Calculated properties

When InO6TeTl (space group P321) (carriers: electrons) is calculated with HSE06 with spin-orbit coupling where it matters, over all directions, the mean electron mass is 0.21 electron masses. We ran r2SCAN+rVV10, without spin-orbit coupling, over all directions on Al2HgMg4Te8 (space group I-4m2) and found that its mean electron mass is 0.17 electron masses. We ran HSE06 with spin-orbit coupling where it matters, over all directions on GaIn4N5 (space group P21) and found that its mean electron mass is 0.10 electron masses. When Cd2HgS4Zn (space group Pmn21) (carriers: electrons) is calculated with HSE06 with spin-orbit coupling where it matters, over all directions, the mean electron mass is 0.17 electron masses.